DFT results

Q: What does HSE06 (partly with r2SCAN force constants) + T-matrix and Boltzmann transport give for interstitial As in 4H-SiC (space group P63mc) (4H polytype, charge +5, no free-carrier scattering, 1e20 defects/cm³) (remark: the same calculation in r2SCAN missed its lab check on dopants that give free carriers; the defect's scattering is probably a little low; from a small supercell, whose images affect the defect strongly)?
A: The lattice thermal conductivity at 300 K (perpendicular to c) is 181 W/(m K) and the lattice thermal conductivity at 300 K (along c) is 164 W/(m K).